Calculated properties

HSE06-D3(BJ)//r2SCAN+rVV10 run on SrF₂(111) slab, reaction Sr* + 2 F* + 2 HNMe2(g) → Sr vacancy + Sr(NMe2)2(g) + 2 HF(g) at a top Sr atom (originally bonded to 7 F), 1.29 nm² cell (remark: r2SCAN+rVV10 missed its lab check on which materials etch) finished: energy of the overall reaction per atom removed = 9.92 eV
r2SCAN+rVV10 run on MgF₂(110) slab, reaction Mg* + 2 F* + iPrOH(g) → Mg vacancy + MgF(OiPr)(g) + HF(g) at a top Mg atom (originally bonded to 5 F), 1.58 nm² cell (remark: this method missed its lab check on which materials etch) finished: energy of the overall reaction per atom removed = 6.86 eV
ωB97M-V//r2SCAN+rVV10 run on GaF₃(s) [R-3c], etch reaction GaF3(s) + CF3COOH(g) → GaF2(CF3COO)(g) + HF(g) (remark: only r2SCAN+rVV10 has a lab check's verdict) finished: energy of the overall reaction per atom removed = 2.44 eV
HSE06-D3(BJ)//r2SCAN+rVV10 run on amorphous ZrF4, reaction Zr* + 4 F* + 3 SiI4(g) → Zr vacancy + ZrFI3(g) + 3 SiFI3(g) at a top Zr atom (originally bonded to 6 F), 1.39 nm² cell (remark: r2SCAN+rVV10 missed its lab check on which materials etch; one site of one small amorphous model) finished: energy of the overall reaction per atom removed = 2.23 eV